First-principles data

r2SCAN run on ZrNb2Ge2 [P4/mbm] finished: electric field gradient (EFG) Vzz at zirconium nuclei = -5.00 ×10²¹ V/m², (Vxx − Vyy)/Vzz at the Zr site = 0.00, Zr quadrupolar coupling constant CQ (absolute value) = 21.3 MHz, highest Zr NQR frequency = 6.38 MHz, electric field gradient (EFG) Vzz at niobium nuclei = -2.17 ×10²¹ V/m², (Vxx − Vyy)/Vzz at the Nb site = 0.25
r2SCAN run on Ti8Sn2Bi [#12] finished: calculated bandgap = 0.00 eV
r2SCAN run on RuRh6Ga [P4/mmm] finished: unscreened free-carrier plasma energy ħω_p = 5.43 eV, minimum unscreened plasma energy over polarizations = 3.66 eV, plasmonic figure of merit −ε′/ε″ at 633 nm = 0.75, solar absorptivity of the opaque material = 23 %, luminous transmittance of a 10 nm thick film = 10 %, spectral width of the hyperbolic regime = 0.00 eV
HSE06 run on CaGeCl4 [C2] finished: calculated bandgap = 4.21 eV
r2SCAN run on Sc2PtGa [P21/m] finished: heat of formation = -1.04 eV/atom
r2SCAN+rVV10 run on Cs2KAs [#194] finished: VB1–VB2 splitting = 0.06 eV
r2SCAN+rVV10 run on C6H12Cl4Hg2N4 [#70] finished: m*_DOS,h = 10 m0, hole effective density of states (Nv) at 300 K = 8.1e+20 cm^-3, VB1–VB2 splitting = 0.00 eV
r2SCAN shifted to the HSE06 gap run on BaMo3O10 [#14] finished: static refractive index n(0) = 2.20, electronic contribution to the dielectric constant = 4.83, real refractive index (589 nm) = 2.28, Δn(λ → ∞) = 0.075, refractive-index anisotropy at 589 nm = 0.085, Vd = 20